## C$_2$CrGa$_2$Nb$_3$ in #156
r2SCAN results
colour CIELAB (L*): 76
colour CIELAB (a*): 0.00
colour CIELAB (b*): 1
colour CIELAB (C*): 1

## Ca$_3$PdSn$_5$ in #189
r2SCAN results
mean Bader basin volume (Ca): 15.0 Å³
mean Bader basin volume (Pd): 24.0 Å³
mean Bader basin volume (Sn): 33.2 Å³

## KNaC2 in Pnma
r2SCAN results
nearest neighbours (C–C): 1.26 Å
nearest neighbours (Na–C): 2.60 Å
nearest neighbours (K–C): 3.04 Å

## LaPu$_2$Se$_6$Tl$_3$ in #12
r2SCAN+rVV10 results
distance to the next valence band of its spin: 0.00 eV

## CGaMoTi in #186
r2SCAN results
mean Bader charge (Ti): 1.49 e
mean Bader charge (Mo): 0.85 e
mean Bader charge (Ga): -0.61 e
mean Bader charge (C): -1.74 e

## Sc2S3-type diytterbium triselenide
r2SCAN+rVV10 results
electrons per atom (filled shells, Yb 5d): 1.9
electrons per atom (filled shells, Yb 4f): 13.3
band centre from the Fermi level (filled shells, Yb 4f): -1.45 eV
electrons per atom (filled shells, Se 4p): 4.5
band centre from the Fermi level (filled shells, Se 4p): -1.76 eV

## ReTc2Se4 in No. 1
r2SCAN results
net magnetic moment: 0.14 μB per atom

## CoNi2Zn3 in Cmmm
r2SCAN results
volume: 11.8 Å³ per atom

## Fe$_2$Ga$_3$Ti$_3$ in #189
r2SCAN results
mean Bader charge (Ti): 1.24 e
mean Bader charge (Fe): -1.02 e
mean Bader charge (Ga): -0.56 e

## Ru$_2$ScSn in #225
r2SCAN results
absorption of a small sphere in water (400 to 700 nm): 11 μm²/μm³
absorption of a small sphere in water (700 to 1350 nm): 7.8 μm²/μm³

## Bi$_6$Cl$_3$FO$_7$ in #62
r2SCAN shifted to the HSE06 gap results
onset of direct absorption at 1 per μm: 4.25 eV
calculated onset above band gap: 0.33 eV
onset of direct absorption at 10 per μm: 4.69 eV
direct absorption at 589 nm: 0.00 per μm
efficiency of an ideal solar cell 0.5 μm thick by direct absorption: 0.0 %

## SrZn$_3$ in #62
r2SCAN results
permittivity at 633 nm (ε1): -12
permittivity at 633 nm (ε2): 14